DFT results

According to r2SCAN, ordered Cd<sub>0.5</sub>Zn<sub>0.5</sub>Se<sub>0.5</sub>S<sub>0.5</sub> (space group #160) has a crystal density of 5.01 g cm⁻³, a decomposition energy ΔE<sub>d</sub> (compound minus competing phases) of 86 meV/atom and a cohesive energy of 2.79 eV per atom. According to r²SCAN+rVV10, LiCa<sub>4</sub>GaAs<sub>2</sub>Te<sub>3</sub> (space group #14) has a crystal density of 4.32 g cm⁻³ and a cohesive energy of 3.93 eV per atom. At the r²SCAN+rVV10 level, CsAlTa<sub>4</sub>Te<sub>4</sub> (space group #71) shows a crystal density of 7.98 g cm⁻³, a decomposition energy ΔE<sub>d</sub> (compound minus competing phases) of -67 meV/atom, a cohesive energy of 5.41 eV per atom and a density of states at the Fermi energy of 0.09 per eV per atom. According to r2SCAN, MnRhGe (space group #46) has a crystal density of 8.68 g cm⁻³, a decomposition energy ΔE<sub>d</sub> (compound minus competing phases) of -81 meV/atom, a cohesive energy of 4.71 eV per atom and a density of states at the Fermi energy of 0.37 per eV per atom.